DFT results

the gas-phase ion-pair formation e⁻ + SiClBrI → SiClI⁺ + Br⁻ + e⁻
functional: CCSD(T)//ωB97X-D3(BJ)
remark: not checked against measurements
thermochemical threshold at 0 K: 7.97 eV

gas-phase dissociative electron attachment e⁻ + LaMe2(OH) → LaMe2⁻ + OH
functional: r²SCAN-D4//ωB97X-D3(BJ)
remark: not checked against measurements
thermochemical threshold at 0 K: 4.53 eV